r2SCAN meta-GGA run on BaPt4Ge in C2/m, No. 12 finished: theoretical bandgap energy = 0.0 eV
r2SCAN meta-GGA run on Ra2Ti6O11N2 in Cm, No. 8 finished: theoretical bandgap energy = 2.2 eV
r²SCAN+rVV10 run on Ag3IrCl8 in C222 finished: theoretical bandgap energy = 0.0 eV
HSE06 hybrid DFT run on RbErO2 in R-3m, No. 166 (remark: 4f levels left out) finished: theoretical bandgap energy = 5.1 eV
HSE06 hybrid DFT run on Ce5Am3N8 in R-3m, No. 166 finished: theoretical bandgap energy = 0.0 eV
r²SCAN+U run on Na2Co(AsO4)(CO3) in P21/m finished: theoretical bandgap energy = 2.7 eV
HSE06 hybrid DFT run on Cu10Fe2Sb4S13 in I-42m, No. 121 finished: theoretical bandgap energy = 1.4 eV
GW (G0W0@HSE06) run on VWO4 in P-1, No. 2 finished: theoretical bandgap energy = 1.6 eV
HSE06 hybrid DFT run on Ba3In2As4 in C2/c, No. 15 finished: theoretical bandgap energy = 1.4 eV
r2SCAN meta-GGA run on CaLaPd4Al2 in P-6m2, No. 187 finished: theoretical bandgap energy = 0.0 eV
HSE06 hybrid DFT run on Mn2NbV3O12 in C2/m, No. 12 finished: theoretical bandgap energy = 2.1 eV
HSE06 hybrid DFT run on CoFe2V3(PO4)6 in P1, No. 1 finished: theoretical bandgap energy = 1.3 eV
HSE06 hybrid DFT run on CaNiF4 in C2/c finished: theoretical bandgap energy = 6.1 eV
r2SCAN meta-GGA run on K3Mg2H7 in I4/mmm, No. 139 finished: theoretical bandgap energy = 4.1 eV
r²SCAN+U run on KNa2CeI6 in R3 finished: theoretical bandgap energy = 2.1 eV
HSE06 hybrid DFT run on Ba2Nb3WO12 in R-3m finished: theoretical bandgap energy = 1.3 eV
r²SCAN+U run on FrCrF4 in P-62m, No. 189 finished: theoretical bandgap energy = 3.2 eV
HSE06 hybrid DFT run on Na5CoF8 in Cmmm, No. 65 finished: theoretical bandgap energy = 4.1 eV
r2SCAN meta-GGA run on BaSr2Ca6 in P-6m2, No. 187 finished: theoretical bandgap energy = 0.0 eV
r2SCAN meta-GGA run on RhPdGe2 in Pmc21, No. 26 finished: theoretical bandgap energy = 0.0 eV
HSE06 hybrid DFT run on Cu2ZrS3 in C2/m, No. 12 finished: theoretical bandgap energy = 1.4 eV
r2SCAN meta-GGA run on Ce3NiS6 in Cmc21 finished: theoretical bandgap energy = 0.0 eV
HSE06 hybrid DFT run on Hf2ZrSe6 in C2/m, No. 12 finished: theoretical bandgap energy = 0.9 eV
r2SCAN meta-GGA run on CaPd2Au in P4/mmm, No. 123 finished: theoretical bandgap energy = 0.0 eV